Calculated properties

monoclinic Pt3NiSi4 (Pm, No. 6), +1% biaxial strain in the (010) plane; DFT-PBE; lattice constant a 5.555 Å; b-axis lattice constant 3.528 Å; unit cell dimension c 6.007 Å; ρ 10.67 g/cc; average distance from each atom to its closest neighbor 2.396 Å; shortest Pt nearest-neighbour distance 2.369 Å
Al2B3N5 (R3m); DFT (r2SCAN); lattice constant a 2.789 Å; unit cell dimension c 34.22 Å; ρ 3.380 g/cc; average distance from each atom to its closest neighbor 1.621 Å
trigonal TiPtSe4 (P-3m1, No. 164), +2% biaxial strain in the (0001) plane; rev-vdW-DF2; lattice constant a 3.732 Å; unit cell dimension c 10.91 Å; ρ 7.054 g/cc; average distance from each atom to its closest neighbor 2.565 Å; shortest Se nearest-neighbour distance 2.525 Å; first-shell Se bond distance (max.) 2.604 Å
Hf2SnGeO8 (Immm); DFT (r2SCAN); lattice constant a 6.251 Å; b-axis lattice constant 6.658 Å; unit cell dimension c 6.710 Å; ρ 8.043 g/cc; average distance from each atom to its closest neighbor 1.969 Å; shortest Hf nearest-neighbour distance 2.049 Å
orthorhombic BaCaZr2O6 (Imm2, No. 44), -0.75% uniaxial strain along [100]; DFT-PBE; lattice constant a 5.873 Å; b-axis lattice constant 8.249 Å; unit cell dimension c 5.877 Å; ρ 5.317 g/cc; average distance from each atom to its closest neighbor 2.190 Å; shortest O nearest-neighbour distance 2.093 Å
monoclinic BaPr2Mn3O9 (C2/m, No. 12); PBE+U; lattice constant a 9.692 Å; b-axis lattice constant 5.573 Å; unit cell dimension c 13.68 Å; angle β between the conventional lattice vectors a and c 90.80 deg
orthorhombic ordered Sc0.5In0.5N (Pmmn, No. 59); DFT-PBE; lattice constant a 3.274 Å; b-axis lattice constant 4.616 Å; unit cell dimension c 6.475 Å; ρ 6.373 g/cc; average distance from each atom to its closest neighbor 2.260 Å
monoclinic ordered Sn0.5Ge0.5O2 (P2_1/c, No. 14), +3% biaxial strain in the (001) plane; DFT-PBE; lattice constant a 5.707 Å; b-axis lattice constant 4.834 Å; unit cell dimension c 5.510 Å; ρ 6.104 g/cc; average distance from each atom to its closest neighbor 1.938 Å; shortest Sn nearest-neighbour distance 2.052 Å